DFT results

We ran r2SCAN on r2SCAN+rVV10 geometries on a surface Zr atom (bonded to 6 O, and to Cl of the adsorbate; 1.3 Å below the adsorbate-free surface's top heavy atom; one of 4 alike) beside reacted SiHCl3 (split into Cl2HSi (on O and Zr) and Cl (on Zr)) on bare monoclinic-phase ZrO2 (-111) substrate (θ = 0.75 nm⁻²) (remark: other products may be lower) and found that its Bader charge on Zr in the ground state is 2.63 e, its atoms-in-molecules (AIM) charge on Zr with the core vacancy present and its charge counted is 2.66 e and its difference between the highest and lowest initial-state Zr 3d5/2 shifts of like atoms is 0.36 eV.